First-principles data

* Hf2TiSiC4 in P3m1, No. 156: DFT (PBEsol) bulk modulus B 166 GPa
* SrYNO in P4/mmm, No. 123: r2SCAN meta-GGA average volume per atom 15.9 A^3/atom
* Pb5HgS6 in P-3m1, No. 164: HSE12 calculated E_gap 1.14 eV
* chlorine azide in Cmc2_1, No. 36: r²SCAN+D3(BJ) average volume per atom 17.0 A^3/atom